Simulation summary

compound  symmetry  system  functional  remark  result
rutile SnO2  P42/mnm  P on Sn's site  DD-RSH-CAM  -  distance from the P atom to its nearest neighbour, O (charge +1) 1.76 Å; displacement of the P atom from the lattice site (charge +1) 0.00 Å
m-hafnium(IV) oxide  -  nitrogen at the oxygen position complexed with titanium at the hafnium position, lowest-energy configuration for each charge state  DFT-HSE06  the supercell may bias an open shell's anisotropy; not checked against measurements  transition level above the valence band top at a hydrostatic volume change of -1.5% (+3/+2) 1.703 eV; transition level above the valence band top at a hydrostatic volume change of +1.5% (+3/+2) 1.828 eV; transition level above the valence band top at -2% biaxial strain in the (001) plane (+3/+2) 1.681 eV; transition level above the valence band top at +2% biaxial strain in the (001) plane (+3/+2) 1.906 eV; transition level above the valence band top at -1% strain under uniaxial stress along [100] (+3/+2) 1.739 eV; transition level above the valence band top at +1% strain under uniaxial stress along [100] (+3/+2) 1.772 eV
Y-doped antipolar orthorhombic Pbca ZrO2 with 6.25% Y on the cation sites and 1.56% charge-compensating O vacancies on the O sites  -  coherent with the (111) plane of the polar phase at -3% biaxial strain, in its own most stable orientation, one SQS supercell (Zr30Y2O63)  HSE06 on r²SCAN+rVV10 geometries  not checked against measurements  energy relative to the polar Pca21 film -2.5 meV per formula unit
boron-doped wurtzite AlN (6.25% of cation sites)  -  stress-free, Al45B3N48 SQS supercell, one configuration  DFT-r2SCAN  the same calculation in r2SCAN+rVV10 missed its lab check  electromechanical coupling kt² 5.4 %
otherwise Cl-covered Si(001)-2×1 with rebonded SB steps  -  reaction Cl* + H* → HCl(g) (recombinative desorption) at two neighbouring rebonded atoms at a step's foot (Si-Cl and Si-H), 4.73 nm² cell  HSE06-D3(BJ)//r²SCAN+rVV10  r2SCAN+rVV10 missed its lab check on barriers; the saddle may be that of another motion  activation barrier 2.89 eV; reverse barrier (from the adsorbed products) 0.05 eV; overall barrier (largest rise from any state to a later one, desorption included) 3.13 eV
Ru(chd)(CO)3 adsorbed on Al-terminated RuAl(100) precovered with 14.9 Al per nm²  -  1.61 nm² cell, chd: 1,3-cyclohexadiene  rev-vdW-DF2  this method missed its lab check on clean surfaces; the surface itself rearranges; the layer is metastable  adsorption energy (negative if bound) -1.03 eV
Σ83 (119)[1-10] symmetric tilt grain boundary in fluorite CoSi2  -  -  DFT-r2SCAN  a lower structure may exist  shortest Co-Co distance 2.47 Å; shortest Co-Si distance 2.17 Å; shortest Si-Si distance 2.29 Å
OH-terminated α-quartz SiO2(0001) (geminal silanols, 9.7 OH/nm²)  -  etch step (*O)SiF3 + Cl2(g) → *OCl + SiClF3(g) (Cl2 breaking the last Si-O back bond; once the site has reacted with 1 HF), in-plane cell area of 1.44 nm²  HSE06-D3(BJ)//r²SCAN+rVV10 with a CCSD(T) cluster correction  not checked against measurements  adsorption energy before reaction (negative if bound) -0.19 eV; reaction energy (from the separated reactants to the separated products) 1.66 eV; reaction energy (from the separated reactants to the adsorbed products, before desorption) 1.23 eV; desorption energy of the gaseous product 0.42 eV
the gas-phase ligand exchange SiCl(CH3)3 + Si2H6 → SiH(CH3)3 + SiH3SiH2Cl  -  -  CCSD(T)//ωB97X-D3(BJ)  not checked against measurements  activation enthalpy at 298 K (from separated reactants, singlet path) 192.3 kJ/mol
the gas-phase dissociative electron attachment e⁻ + Si(OEt)2 → Si(OEt) + OEt⁻  -  -  B2GP-PLYP-D3(BJ)//ωB97X-D3(BJ)  not checked against measurements  thermochemical threshold energy at 0 K 3.14 eV
Si4O5N2 with an amorphous structure  -  reaction Si-O + NH3 → Si-NH2 + H-O of one molecule with one Si-O bond, representative scissile bond of 1.62 Å, attacked Si center bearing 3 O and 1 N, departing O 2-fold coordinated by Si with a bond angle of 124°  r²SCAN+rVV10  a learned potential made the glass; the attacked bond doesn't fully break  zero-point correction to the transition-state energy (relative to the free gas and the empty glass) 0.10 eV
aqueous oxidation of the Ge-Ge bond of GeH2(GeH3)-GeH3 (a cluster model of germanium) by H2O2 with F⁻  -  one-step oxidation mechanism, with 3 additional explicit waters, etchant as a preformed complex at 1 M  ωB97M-V/C-PCM//B3LYP-D4  this method missed its lab check; probably too high, as this functional overestimates saddles with a long O-O bond; ωB97M-V's barriers for Ge and SiGe are far above those from measured etch rates  Gibbs energy barrier at 25 °C (largest rise from the reactants or any minimum reached first) 182.5 kJ/mol; log10 of the Eyring rate per bond in s⁻¹ (25 °C, 1 mol/L of preassociated etchant) -19.2
Mg-Ta co-doped wurtzite AlN with 25% Mg and 12.5% Ta on the cation sites  -  stress-free, Al30Mg12Ta6N48 SQS supercell, one configuration  r²SCAN+rVV10  not checked against measurements  lattice constant a 3.218 Å; lattice constant c 5.051 Å
adsorbate-free α-Al2O3(0001)  -  ordered monolayer of the amine C8H19N (R-NH2 → RNH2*, R = octyl), 3.41 molecules/nm², 2 per cell  optB88-vdW on rev-vdW-DF2 geometries  this kind of calculation missed its lab check; such changes were mostly too negative  change in work function on coating (the step in the vacuum level, with no band bending) -2.43 eV
cubic Ge (germanium)  Fd-3m  (111) cleavage through a layer of interstitial H, 7.16 H atoms/nm² (1 per primitive in-plane cell), charge-neutral supercell, cleaved between atomic layers 2.46 Å apart  PBEsol on rescaled r²SCAN geometries  not checked against measurements; the guests' form in the crystal is probably only metastable  change in the relaxed work of separation per H atom (its segregation energy from the crystal to the new surface, negative if it embrittles) -1.78 eV; relative change in the relaxed work of separation (from the pure crystal's) -84.3 %; relaxed work of separation (both faces together) 0.381 J/m²
*CFO → *CO + *F over Ru(0001)  -  -  r²SCAN+rVV10//rev-vdW-DF2  the same calculation in rev-vdW-DF2 missed its lab check  activation barrier from the adsorbed reactant 0.25 eV
CH3CH2OH* → CH3CH2O* + H* on Rh(111) already carrying 9.9 × 10¹⁴ CO/cm²  -  A = 1.01 nm²  rev-vdW-DF2  not checked against measurements  reaction energy (each species adsorbed separately) 0.53 eV
amorphous InGaZnO4 of low density (5.53 g/cm³)  -  O atom (bonded to 2 In and 1 Ga; 2.54 Å from the defect) at an O vacancy holding one H (charge +1; as H on metal; the missing O was bonded to 1 In, 1 Ga and 1 Zn; nearest metals Ga at 1.7 Å, Zn at 2.0 Å, In at 2.3 Å, Ga at 2.8 Å and Ga at 3.3 Å)  HSE06 on r²SCAN geometries  such values missed their lab check; a learned potential made the glass; includes a lasting rearrangement of the glass  quadrupole coupling C_Q of ¹⁷O 6.20 MHz
surface reaction HN(CH3)2(ad) → N(CH3)2(ad) + H(ad) on the Si termination of tetragonal MoSi2(112) in the presence of preadsorbed Si (14.5 atoms per nm²)  -  A = 1.24 nm²  harmonic transition-state theory on r²SCAN+rVV10//rev-vdW-DF2  the same calculation in rev-vdW-DF2 missed its lab check on clean surfaces' barriers; the layer is metastable  log10 of the backward rate constant in s⁻¹ (300 °C, per site at unit coverages) 0.9; log10 of the reaction probability per collision from the gas (300 °C) 0.0
isolated neutral Mg–Rb atom pair  -  lowest-energy state found, zero impact parameter, as a function of c.m. collision energy  scalar-relativistic CCSD(T)  not checked against measurements  distance of closest approach (at 1 eV) 2.759 Å; distance of closest approach (at 3 eV) 2.251 Å; distance of closest approach (at 10 eV) 1.708 Å; distance of closest approach (at 30 eV) 1.346 Å; distance of closest approach (at 100 eV) 0.984 Å; distance of closest approach (at 300 eV) 0.714 Å
aqueous cleavage of the Si-Si bond of Si(AsH2)(SiH3)(OH)-SiH3 (a cluster model of silicon with arsenic) by HF2⁻  -  explicit solvation by 3 further H2O, 1 mol dm⁻³ etchant, by an associative mechanism  ωB97M-V/SMD//B3LYP-D4  this method missed its lab check  Gibbs energy barrier at 25 °C (largest rise from the reactants or any minimum reached first) 71.6 kJ/mol; log10 of the Eyring rate per bond in s⁻¹ (25 °C, 1 mol/L of etchant) 0.2; log10 of the second-order Eyring rate constant per bond in L mol⁻¹ s⁻¹ (25 °C, dilute limit) 0.2
D022 Al3Ti  I4/mmm  -  optB88-vdW//rev-vdW-DF2  -  harmonic enthalpy of formation at 298 K -0.400 eV/atom
glassy Ga2O3  -  Ga atom (bonded to 5 O at 1.88 to 2.17 Å), defect-free, melt-quenched sample 3  LAK on r²SCAN geometries  such values missed their lab check; a learned potential made the glass  quadrupole coupling C_Q of ⁷¹Ga 13.8 MHz
Si substituting for Mo at the coincidence interface of tetragonal MoSi2(110) with Si-terminated 3C-SiC(111)  -  substituting on the most compressed Mo site, one antisite atom per 0.71 nm², matched at 4:9 surface cells, rotated by 0.1°, SiC strained by -2% and -2.3%  DFT-r2SCAN  not checked against measurements; an idealized interface, with no sites tried inside the SiC  segregation energy from a substitutional site in bulk MoSi2 (negative if bound) -1.76 eV